Calculations on Hf interstitial in a-TiSi (seeded in the largest open-volume sites and relaxed, site-averaged) with DFT-r2SCAN (remark: a learned potential made the glass) yield a Bader charge of Hf (at rest) of 1.12 e, a Bader volume of Hf (at rest) of 15.3 Å³, a magnetic moment of Hf (at rest) of 0 μB and a distance from Hf to its nearest atom (at rest) of 2.63 Å.